Compound & Symmetry & Case & Theory & Remark & Result \\
\hline
trigonal Te & P3₁21 & point defect Cuᵢ & DD-RSH-CAM + a hydrogenic model with r2SCAN's band mass & an unsure finite-size correction; a lower state may be missing; spin-orbit coupling matters here, and is left out; less sure for a partly filled d or f shell; this method missed its lab check & donor level (+1/0) above E_v 0.44 eV; donor level (+1/0) below E_c 0.00 eV \\
amorphous In-Ga oxide (In:Ga = 1:1) & - & O atom (bonded to 1 In and 2 Ga; 2.66 Å from the defect) at interstitial H (charge -1; as H on metal; nearest metals Ga at 1.5 Å, In at 1.9 Å, In at 3.1 Å, Ga at 3.2 Å and Ga at 3.2 Å) & HSE06 on r2SCAN geometries & such values missed their lab check; a learned potential made the glass; usually not the lowest form at this charge & electric quadrupole coupling constant C_Q of the O-17 nucleus 6.29 MHz \\
F on O's site in amorphous InGaZnO4 (cooled at 270 K/ps) & - & at an O site originally bonded to Ga at 1.84 Å, Zn at 1.98 Å, Zn at 2.15 Å, In at 2.20 Å & hybrid DFT (HSE06) & a learned potential made the glass; not checked against measurements; one site in one model & V_O filling energy per ½F₂ (charge 0 vacant, +1 occupied, ε_F at the CBM, negative if energy is released) -4.19 eV; V_O filling energy per ½F₂ (charge +2 vacant, +1 occupied, ε_F at the CBM, negative if energy is released) -4.98 eV \\
amorphous In-Zn-O with In:Zn = 1:2 & - & O atom (bonded to 2 In and 2 Zn; 2.92 Å from the defect) at interstitial H (charge -1; as H on metal; nearest metals Zn at 1.6 Å, In at 1.9 Å, Zn at 2.7 Å, Zn at 2.8 Å and Zn at 2.8 Å) & DFT (r2SCAN) & such values missed their lab check; a learned potential made the glass; the structure isn't a minimum in HSE06; usually not the lowest form at this charge & electric quadrupole coupling constant C_Q of the O-17 nucleus 1.76 MHz; EFG asymmetry parameter η 0.50 \\
dissociation step Mo(C₆H₆)₂(ad) → Mo(C₆H₆)(ad) + C₆H₆(ad) on Mo(110) precovered with 1.7 × 10¹⁴ C₆H₆/cm² & - & surface cell area 1.75 nm² & r2SCAN+rVV10//rev-vdW-DF2 & the same calculation in rev-vdW-DF2 missed its lab check on clean surfaces' barriers; the clean surface's value is doubtful; DFT didn't follow the whole path; it binds differently on the clean surface & difference in gas-referenced transition-state energy between the covered and clean surfaces (covered − clean) -0.21 eV \\
non-crystalline In–Ga–Zn oxide with [In]:[Ga]:[Zn] = 4:2:3 & - & O atom (bonded to 2 Ga and 1 Zn; to 1 In, 2 Ga and 1 Zn without the defect; 2.89 Å from the defect) at interstitial H (charge +1; as a hydroxyl; nearest metals Zn at 2.3 Å, In at 2.4 Å, Ga at 2.5 Å, Zn at 2.7 Å and In at 3.0 Å) & HSE06 on r2SCAN geometries & such values missed their lab check; a learned potential made the glass; includes a lasting rearrangement of the glass & electric quadrupole coupling constant C_Q of the O-17 nucleus 3.25 MHz \\
α-cristobalite SiO2(101) with 4.9 single silanols per nm² & - & ordered monolayer of the aminosilane C16H21NSi (O-H* + R-SiMe2(NMe2) → O-SiMe2R* + HNMe2, R = biphenyl-4-yl), 2.45 molecules per nm², 2 per cell & rev-vdW-DF2 & this kind of calculation missed its lab check; such tilts were far too large & tail tilt ⟨θ⟩ from the surface normal 54 degrees \\
hydroxylated monoclinic HfO₂(-111) surface (2.3 terminal OH/nm², 2.3 bridging OH/nm²) & - & N atom (bonded to 2 C and Zr, and to Hf of the surface) of intact adsorbed ZrCp(NMe2)3, adsorbate coverage of 0.76 per nm² & PBEsol ΔSCF on r2SCAN+rVV10 geometries & its lab check passed, but had no case like this & N 1s binding energy (referenced to the vacuum level of the adsorbate-free surface, calibrated to one measured line) 403.22 eV \\